When a single Bi atom adsorbed on monolayer 1T-PtSe2 (unreacted with the surface) is calculated with DFT-PBEsol (remark: the same calculation in r2SCAN+rVV10 missed its lab check), the energy required to remove the adatom from the surface to vacuum as a free atom is 0.88 eV.

We ran r2SCAN+rVV10 on a single Au adatom on bare rutile TiO2(110) (unreacted with the surface) (remark: this method missed its lab check; depends on the slab's thickness) and found that its energy required to remove the adatom from the surface to vacuum as a free atom is 1.04 eV.

When a single Re atom adsorbed on monolayer 1T-HfS2 (unreacted with the surface) is calculated with rev-vdW-DF2 (remark: the same calculation in r2SCAN+rVV10 missed its lab check), the energy required to remove the adatom from the surface to vacuum as a free atom is 4.28 eV.

When one Mn adatom on Si(111):H (one H on each surface Si) (including reactive configurations with the surface) is calculated with HSE06+D3(BJ)//r2SCAN+rVV10 (remark: the same calculation in r2SCAN+rVV10 missed its lab check; an atom lies within the surface; it reacts with the surface, and a lower structure may well be missing), the energy required to remove the adatom from the surface to vacuum as a free atom is 0.64 eV.

We ran r2SCAN+rVV10 on a single Ni adatom on hydroxylated monoclinic HfO2(-111), with 2.3 terminal OH and 2.3 bridging OH per nm² (unreacted with the surface) (remark: this method missed its lab check) and found that its energy required to remove the adatom from the surface to vacuum as a free atom is 2.76 eV.

When a single Mn atom adsorbed on monolayer 1T-SnS2 (including reactive configurations with the surface) is calculated with r2SCAN+rVV10 (remark: this method missed its lab check; it reacts with the surface, and a lower structure may well be missing), the energy required to remove the adatom from the surface to vacuum as a free atom is 3.29 eV.

We ran HSE06+D3(BJ)//r2SCAN+rVV10 on a single Bi adatom on hydroxylated α-Al2O3(0001), with 15.3 bridging OH per nm² (unreacted with the surface) (remark: the same calculation in r2SCAN+rVV10 missed its lab check) and found that its energy required to remove the adatom from the surface to vacuum as a free atom is 0.50 eV.

We ran HSE06+D3(BJ)//r2SCAN+rVV10 on a single Ti atom adsorbed on the pristine β-Si3N4(0001) surface (including reactive configurations with the surface) (remark: the same calculation in r2SCAN+rVV10 missed its lab check; it reacts with the surface, and a lower structure may well be missing; the surface is metastable, as it has a lower form) and found that its energy required to remove the adatom from the surface to vacuum as a free atom is 6.93 eV.

We ran DFT-PBEsol on a single Mg adatom on α-cristobalite SiO2(101) with 2.4 OSiMe3 and 2.4 OH per nm² (unreacted with the surface) (remark: the same calculation in r2SCAN+rVV10 missed its lab check; an atom lies within the surface) and found that its energy required to remove the adatom from the surface to vacuum as a free atom is 0.11 eV.

When Ti_1 on monolayer MoSe2 (unreacted with the surface) is calculated with HSE06+D3(BJ)//r2SCAN+rVV10 (remark: the same calculation in r2SCAN+rVV10 missed its lab check), the energy required to remove the adatom from the surface to vacuum as a free atom is 2.03 eV.